Calculations on a Ga atom (bonded to 4 O at 1.80 to 1.89 Å) (the lower in coupling of 2 such) in a-InGaZnO4 at a low density of 5.24 g/cm³ (defect-free, quenched sample 2) with r2SCAN (remark: such values missed their lab check; a learned potential made the glass; the sign means little, as η is near 1) yield a nuclear quadrupole coupling constant C_Q of ⁷¹Ga of -17.5 MHz and an asymmetry parameter of the nuclear quadrupole interaction of 0.93.